Calculations on Al3GaP3As in Amm2 with r²SCAN (remark: doubtful: it includes the strain energy of another functional's geometry) yield an energy relative to the composition-weighted average of Ga4P3As and Al4P3As in their Amm2 forms of -1.932 meV/atom.
Calculations on Al2Ga2P3As in No. 38 with PBEsol yield an energy relative to the composition-weighted average of Ga4P3As and Al4P3As in their Amm2 forms of 4.087 meV/atom.